{"compound": "NbS₂ (niobium disulfide)", "space_group": "#160", "experiment": "NbS2 (phase not stated): formation enthalpy = -356 kJ/mol (298.15 K)", "method": "RPA@r2SCAN", "enthalpy of formation [eV per atom]": -1.22}
{"compound": "CaNi₂AlIn", "space_group": "#119", "method": "MACE-MPA-0 (machine-learned potential)", "enthalpy of formation [eV per atom]": -0.27}
{"compound": "ordered Sn₀.₅Si₂.₅N₄", "space_group": "#216", "method": "PBEsol", "enthalpy of formation [eV per atom]": -0.87}
{"compound": "Bi4P4Se8TeS3", "space_group": "Pm", "method": "PET-MAD-S 1.6+D3(BJ) (machine-learned potential)", "enthalpy of formation [eV per atom]": -0.17}
{"compound": "Cu2TeBr6", "space_group": "R-3", "method": "HSE06+D3(BJ)", "enthalpy of formation [eV per atom]": -0.55}
{"compound": "Li2HSbS4", "space_group": "P1", "method": "PBEsol", "enthalpy of formation [eV per atom]": -0.56}
{"compound": "CrRu₃Co₂", "space_group": "#38", "method": "SevenNet-l3i5 (machine-learned potential)", "enthalpy of formation [eV per atom]": 0.04}
{"compound": "NbAu₂", "space_group": "#191", "method": "RPA@r2SCAN", "remark": "doubtful: it includes the strain energy of another functional's geometry", "enthalpy of formation [eV per atom]": -0.15}
{"compound": "Ba₃ScBi₂O₉", "space_group": "#164", "method": "AM05", "remark": "doubtful: it includes the strain energy of another functional's geometry", "enthalpy of formation [eV per atom]": -2.22}
{"compound": "Au6InSb", "space_group": "Pmm2", "method": "HSE06", "remark": "doubtful: it includes the strain energy of another functional's geometry", "enthalpy of formation [eV per atom]": -0.05}
{"compound": "FeCoNi₄Zn₂C₂", "space_group": "#139", "method": "PET-OMat-S (machine-learned potential)", "enthalpy of formation [eV per atom]": -0.07}
{"compound": "FeRuPtAu₅", "space_group": "#25", "method": "PBEsol", "enthalpy of formation [eV per atom]": 0.19}
{"compound": "PtNi₂Ge", "space_group": "#119", "method": "PBEsol", "enthalpy of formation [eV per atom]": -0.30}
{"compound": "ordered HfS₁.₅Te₀.₅", "space_group": "#156", "method": "LDA", "enthalpy of formation [eV per atom]": -1.47}
{"compound": "TiWGe", "space_group": "#129", "method": "PBEsol", "enthalpy of formation [eV per atom]": -0.34}
{"compound": "Zr₂VCo₂Cu", "space_group": "#11", "method": "PET-OMat-S (machine-learned potential)", "enthalpy of formation [eV per atom]": -0.22}